crystal	symmetry	system	method	remark	result
gas-phase reaction SbCl2(NH2) → SbCl2 + NH2	-	-	r²SCAN-D4//PBE0-D3(BJ)	not checked against measurements	bond dissociation enthalpy, ΔH_298 268.2 kJ/mol
β-Ga2O3 (C2/m) with Ta on 2.5% of the Ga sites (9.5×10²⁰ cm⁻³)	-	periodic array of neutral dopants, site beside 6 O, at the undoped r2SCAN lattice, no spin-orbit coupling	LAK on r²SCAN geometries	the same calculation in HSE06 missed its lab check	Fermi level relative to the valence band maximum 4.328 eV; doping-induced increase in optical bandgap 1.085 eV; electron conductivity effective mass 0.436 mₑ; unscreened plasma frequency 1.73 eV
Mo (molybdenum)	Im$\bar{3}$m, no. 229	step running along the [010] direction on the (100) facet, non-reconstructed (301) vicinal slab, 1 ML step height, 4.7 Å terrace width	DFT-PBEsol	such dipoles came out smaller than the few measured ones	dipole moment per step-edge period μ$_{step}$ (positive for a work function decrease) 0.007 D
(2×1) Si(100) with one fluorine atom chemisorbed on each atom of the surface dimers	-	etch step (*Si)2(*SiF)Si• + CH3Cl(g) → (*Si)2(*SiF)SiCl + CH3(g) (the dangling bond taking Cl from CH3Cl), 1.18 nm² supercell	r²SCAN+rVV10	its k-points omit Γ, so the gap may be too wide	bottom of the slab's unoccupied states relative to vacuum at the end of the step, with any evolved gas removed -5.24 eV
reaction cyclo[C(CH2CH3)CH2CH2CHCH]* → EtCpH* + H* on Ru(10-11)	-	EtCpH: 1-ethylcyclopentadiene	RPBE//rev-vdW-DF2	not checked against measurements	reaction energy with each species adsorbed separately -0.27 eV
clean anatase TiO$_2$(101) surface	-	ordered monolayer of the thiol C11H24S (R-SH → RS* + H*, R = undecyl, H* on a surface anion), packing density 3.45 molecules/nm², 2 per supercell	rev-vdW-DF2	this kind of calculation missed its lab check; protons moved, so the layer isn't quite the equation's product	coating thickness t (highest atom of the surface before coating to highest atom of the monolayer, H ignored) 10.3 Å
amorphous InGaZnO$_4$ quenched at 270 K/ps	-	O atom (neighbours Ga at 1.84 Å (which has 4 O), In at 2.10 Å (5 O), In at 2.13 Å (6 O)), defect-free, melt-quenched sample 8	DFT-r2SCAN	not checked against measurements; a learned potential made the glass	initial-state O 1s core-level binding energy shift relative to the O average in the defect-free film 0.14 eV
tungstenite (tungsten disulphide)	P6$_3$/mmc, no. 194	substitutional chlorine impurity at the sulfur site (Cl$_\text{S}$)	r²SCAN+rVV10 with HSE06 band edges	a charge may not be stable; this method missed its lab check	E(1−/0) - E$_{VBM}$ 1.53 eV; E$_{CBM}$ - E(1−/0) 0.05 eV
amorphous InGaZnO_x (In/Ga/Zn molar ratio 1/3/6)	-	Ga atom (neighbours O at 1.79, 1.89 and 1.90 Å; H at 1.62 Å; nearest metal Zn at 3.10 Å; 1.62 Å from the defect) at an O vacancy holding two H (charge 0; as two H on metals; the missing O was bonded to 1 Ga and 3 Zn; nearest metals Ga at 1.9 Å, Zn at 2.0 Å, Zn at 2.0 Å, Zn at 2.3 Å and Ga at 3.4 Å)	DFT-r2SCAN	not checked against measurements; a learned potential made the glass; with the core hole its sign may differ	initial-state Ga 1s core-level binding energy shift relative to the Ga average in the defect-free film 0.28 eV; defect-induced initial-state shift in the Ga 1s binding energy of the same atom 0.28 eV
freestanding (001)-oriented antipolar Pbca ZrO$_2$ thin film with a thickness of 6 cation layers	-	Miller indices referred to a 10.1 × 5.3 × 5.1 Å cell, under +3% biaxial strain, clean surfaces	r²SCAN+rVV10	not checked against measurements	cation interlayer distance d_1,2, counted from the surface and averaged over the two sides of the slab 2.565 Å; cation interlayer distance d_2,3, counted from the surface and averaged over the two sides of the slab 2.519 Å; cation interlayer distance d_3,4, counted from the surface and averaged over the two sides of the slab 2.502 Å
O-deficient site (V_O) with 2 H added, close to the a-Al$_2$O$_3$/a-In$_3$GaZn$_2$O$_8$ interface	-	in the amorphous In$_3$GaZn$_2$O$_8$, 2.6 Å away from interface 1	DFT-HSE06	one site in one model; the passivant doesn't stay bonded at the defect	net spin magnetic moment in charge state +2 0.00 μB
amorphous InGaZnO_x (In/Ga/Zn molar ratio 4/2/3)	-	In atom (bonded to 6 O; 2.68 Å from the defect) at interstitial H (charge -1; as a hydroxyl; nearest metals Zn at 2.6 Å, In at 2.6 Å, In at 2.7 Å, Ga at 2.8 Å and Ga at 3.1 Å)	DFT-r2SCAN	such values missed their lab check, which had only other elements; a learned potential made the glass; it may ionize in a larger cell; metals trap two of the electrons, and in HSE06 such forms are almost never as stable as charge +1	indium-115 quadrupolar coupling C_Q 126 MHz; η$_Q$ 0.78
unsupported ($\bar{1}$11) nanosheet comprising 6 cationic layers of m-Hf$_{0.5}$Zr$_{0.5}$O$_2$ (P21/c)	-	Hf and Zr in alternate planes, bare, doped with 2 Gd for Hf and 1 O vacancy per 44 Å² cell, dopants in the middle layers	one-shot HSE06 on r²SCAN+rVV10 orbitals and geometries	not checked against measurements	solution energy relative to bixbyite Gd$_2$O$_3$ and monoclinic HfO$_2$ 0.725 eV per Gd
W(110) (clean surface)	-	Cl atom (bonded to 3 W of the surface) of the adsorbed product of the step HfCl4 → HfCl3* + Cl*, coverage = 0.88/nm2	RPBE ΔSCF on r²SCAN+rVV10 geometries	its lab check passed, but had no case like this; the product may have lower forms	Cl 2p3/2 binding energy (referenced to the Fermi level, calibrated to one measured line) 199.65 eV
rhombohedral YOF	R-3m	Mo on Y's site, in the growth that favours it most, with chemical potentials relative to the elements of -0.47 eV for Mo and -5.5 eV for Y	r²SCAN with HSE06 band edges	not checked against measurements	defect formation energy at the valence band maximum (q = +3) -6.60 eV; defect formation energy at the valence band maximum (q = +2) -4.56 eV; defect formation energy at the valence band maximum (q = +1) -1.88 eV; defect formation energy at the valence band maximum (q = 0) 2.57 eV; defect formation energy at the valence band maximum (q = -1) 7.50 eV; defect formation energy at the valence band maximum (q = -2) 12.91 eV
HfRhSn	P$\bar{6}$2c, no. 190	r²SCAN geometry	DFT-r2SCAN	-	ballistic conductance per unit area across the (0001) plane 0.336 ×10¹⁵ S/m²; ballistic conductance per unit area across the (10$\bar{1}$0) plane 0.116 ×10¹⁵ S/m²; ballistic conductance per unit area across the (11$\bar{2}$0) plane 0.119 ×10¹⁵ S/m²; ballistic conductance per unit area across the (10$\bar{1}$1) plane 0.239 ×10¹⁵ S/m²
reaction HF + GeH(GeH$_3$)$_3$ → GeHF(GeH$_3$)$_2$ + GeH$_4$ in aqueous solution	-	1 M undissociated species in pure water, implicit solvent only	LC-ωPBE-D3(BJ)/SMD//B3LYP-D4	checked against only a few measurements; the continuum hydrates HF too weakly	change in Gibbs energy on reaction at 25 °C -12.0 kJ/mol
reaction Al(N(CH3)2)Cl* → AlCl* + N(CH3)2* on Al-terminated θ-CuAl2(001)	-	-	RPBE//rev-vdW-DF2	this method puts whole depositions too far uphill	reaction energy with each species adsorbed separately 0.79 eV
amorphous In-Ga-Zn oxide (In:Ga:Zn = 2:2:1)	-	O atom (bonded to 3 In and 1 Zn at 2.08 to 2.47 Å), defect-free, quenched sample 6	DFT-r2SCAN	such values missed their lab check; a learned potential made the glass	¹⁷O NMR quadrupolar coupling parameter C_Q 4.12 MHz; η$_Q$ 0.20
AlN(10$\bar{1}$0) (clean surface)	-	reacted MoO2Cl2 (split into ClMoO2 (on Al and N) and Cl (on Al)), coverage = 1.08/nm2	r²SCAN on r²SCAN+rVV10 geometries	other products may be lower	change in vacuum level on adsorption (after minus before) 1.50 eV
Si$_2$N$_2$O (amorphous)	-	reaction Si-O + H2O → Si-OH + H-O of one molecule with one Si-O bond, single representative site, Si-O length 1.61 Å, attacked Si coordination 3 O + 1 N, leaving O coordination 2 Si, Si-O-Si angle 122 deg, intact molecule beside the bond	r²SCAN+rVV10	a learned potential made the glass	atoms-in-molecules (AIM) charge on the Si undergoing attack 3.23 e; q$_{Bader}$(leaving O) -1.64 e; partial charge (Bader) on the molecule's O -1.30 e; transferred-H Bader charge 0.61 e
regular Si-O bond near the interface of nitrided SiO2 on 4H-SiC(11-20)	-	0.7 Å into the amorphous SiO2 from interface 1, total charge 0, reaction: Si-O + H2O → Si-OH + H-O	DFT-r2SCAN	one path at one site in one model; may include a change elsewhere in the stack; not checked against measurements	ΔE$_{IS}$ vs. neutral site + H$_2$O(g) 0.66 eV; E$_{TS}$ − E(site⁰) − E(H$_2$O, gas) 1.91 eV; final-state energy, E$_{FS}$, with the bare neutral site and H$_2$O in the gas phase as the energy zero 1.61 eV
gaseous CF3CH2OCF2CHF2⁺	-	doublet, cation of: 1,1,2,2-tetrafluoroethyl 2,2,2-trifluoroethyl ether	ωB97X-D3(BJ)	-	shortest C–F bond 1.288 Å; longest C–F bond length 1.358 Å; shortest C–C bond distance 1.529 Å; max. bond length d(C-C) 2.090 Å; shortest C–H bond 1.097 Å; longest C–H bond length 1.104 Å
single O$_2$ molecule in an interstitial position in amorphous 1:3 In-Zn oxide	-	cavity-adjacent position occupied in the 0 charge state by spin-triplet O$_2$, both O atoms uncoordinated by metal	DFT-r2SCAN	a learned potential made the glass; not checked against measurements, and a related check on crystals missed; one site in one model; in a larger cell the conduction band may take its electrons	correlation energy U including structural relaxation -0.16 eV
isolated B⁰–Ag⁰ atom pair	-	state: lowest found, energy reference: free atoms	scalar-relativistic PBE0	not checked against measurements	pair interaction energy at an interatomic distance of 1.5 Å 1.495 eV; pair interaction energy at an interatomic distance of 1.6 Å 0.084 eV; pair interaction energy at an interatomic distance of 1.8 Å -1.341 eV
Au atom occupying the N lattice site of a freestanding h-BN single layer	-	-	r²SCAN+rVV10	-	stable charge state at midgap Fermi level 0.00 e
gaseous SiMe2(nPr)	-	name: dimethyl(propyl)silicon	B2GP-PLYP-D3(BJ)//ωB97X-D3(BJ)	not checked against measurements	vertical ionisation energy (VIE) 7.04 eV; adiabatic ionization energy 5.99 eV; vertical electron affinity 0.20 eV; anion vertical electron detachment energy (VEDE) 1.39 eV
AlH2F adsorbed on Al-terminated γ-TiAl(110)	-	-	RPBE//rev-vdW-DF2	the same calculation in rev-vdW-DF2 missed its lab check on binding energies; a bond is so stretched that an adsorbate may be little more than its pieces	free energy of adsorption with harmonic vibrational contributions at 200 °C and 10 Pa -0.26 eV; free energy of adsorption with harmonic vibrational contributions at 300 °C and 10 Pa -0.01 eV; free energy of adsorption with harmonic vibrational contributions at 400 °C and 10 Pa 0.25 eV
reaction of [Ba(H$_2$O)$_9$]²⁺ with NH$_3$ in water to give [Ba(NH$_3$)(H$_2$O)$_8$]²⁺ and H$_2$O	-	-	ωB97M-V/SMD//B3LYP-D4 with 12 explicit outer waters	this method missed its lab check; the method's mean absolute error on like measurements is 1.8 log units	common logarithm of the equilibrium binding constant at 25 °C -0.2; ΔG°_rxn(25 °C) 1.1 kJ/mol
amorphous InGaZnO_x (In/Ga/Zn molar ratio 2/1/1)	-	O atom (bonded to 3 In and 1 Zn at 1.93 to 2.49 Å), defect-free, melt-quenched sample 2	HSE06 on r²SCAN geometries	such values missed their lab check; a learned potential made the glass	¹⁷O NMR quadrupolar coupling parameter C_Q 1.83 MHz
step W(OH)Cl$_4$* + H* → WCl$_4$* + H$_2$O* on the Si-terminated (112) facet of the tetragonal phase of WSi$_2$	-	-	RPBE//rev-vdW-DF2	the surface itself rearranges; a lower path, on which other bonds change too, may exist; a much lower path may exist; only an estimate, as no saddle converged; a reactant or product has no intact minimum; further bonds break past the saddle	activation barrier with respect to the separately adsorbed reactants 2.99 eV
gas-phase dissociation Hf(OiPr)4 → Hf(OiPr)3 + OiPr	-	-	r²SCAN-D4//ωB97X-D3(BJ)	not checked against measurements	0 K bond dissociation energy 4.96 eV